Computed values

Formula	Symmetry	Method	Enthalpy of formation [eV per atom]
TiW	Pmm2, orthorhombic	DFT (PBEsol)	0.04
Ba₃Mg₂Cu₂P₄	P3̄m1, trigonal	HSE06 hybrid DFT	-0.96